Calculated properties

When Sc-site La in rhombohedral Sc2AsS (R-3m) (1 out of 14) is calculated with r²SCAN+SOC, the density of states within about 0.4 eV of the Fermi level is 0.393 states/eV per atom. When trigonal Ru2CaO6(11-20) (P-31m) (10.4 Å thick film) is calculated with PBEsol+DMFT, the largest lasting moment of a d shell in the paramagnet is 0.822 μB and the largest instantaneous moment of a d shell is 1.824 μB. When tetragonal TiZnBaSe4(100) (P4/nbm) (12.2 Å thick film) is calculated with PET-OMat-S (machine-learned potential), the surface energy is 0.15 J/m2. When Ti-site Sn in Cu3Au-type Pt3Ti (with 25% tin) is calculated with optB88-vdW, the density of states within about 0.4 eV of the Fermi level is 0.533 states/eV per atom. We ran PBEsol+DMFT on tetragonal Ti4O5 (I4/m) and found that its largest lasting moment of a d shell in the paramagnet is 0.167 μB and its largest instantaneous moment of a d shell is 1.435 μB. When Pt7Ni2 (P-31m) is calculated with PET-OMat-S (machine-learned potential), the formation energy is -0.05 eV/atom. We ran PBEsol on Zn-site In in monoclinic Zn2Ca3As4 (C2/m) (1 out of 8) and found that its density of states within about 0.4 eV of the Fermi level is 0.127 states/eV per atom. We ran MACE-MPA-0 (machine-learned potential) on chalcopyrite SnMgSb2 and found that its lowest optical phonon at the zone centre (negative if imaginary) is 36.80 cm⁻¹. When trigonal Nb6CN2(10-10) (P-31m) (18.4 Å thick film) is calculated with HSE06 (remark: doubtful: it includes the strain energy of another functional's geometry), the surface energy is 2.90 J/m2. We ran r²SCAN+SOC on a neutral Mo-on-Se antisite defect (site 2 of 5) in a sheet of Mo4NbSSe9 (30-atom supercell, elemental reference states) (remark: doubtful: it includes the strain energy of another functional's geometry) and found that its formation energy is 3.98 eV. When Ti-site Te in orthorhombic Ti2CaO4 (Cmcm) (1 out of 12) is calculated with OFR2 (remark: doubtful: it includes the strain energy of another functional's geometry), the substitution energy is 6.25 eV. When hexagonal Al2Pd4YCa(11-20) (P-6m2) (8.6 Å thick film) is calculated with HSE06, the density of states within about 0.2 eV of the Fermi level is 0.414 states/eV per atom. When a neutral In vacancy (5-fold site) in Sr3In8Sn3 (C2/m) (28-atom cell, from the pure elements) is calculated with HSE06 (remark: doubtful: it includes the strain energy of another functional's geometry), the formation energy is 0.08 eV. We ran optB88-vdW on the (10-10) surface of PtAl4Si (R-3m) (7.3 Å film) and found that its density of states within about 0.2 eV of the Fermi level is 0.371 states/eV per atom. We ran HSE06 on B-site Ge (site 1 of 2) in triclinic Fe2B2O5 (P-1) (1 out of 8) and found that its net spin moment of the cell is 33 μB and its largest spin moment on one atom is 3.788 μB. When monoclinic HfCu2Se3(110) (C2/m) (7.5 Å thick film) is calculated with HSE06, the surface energy is 0.44 J/m2.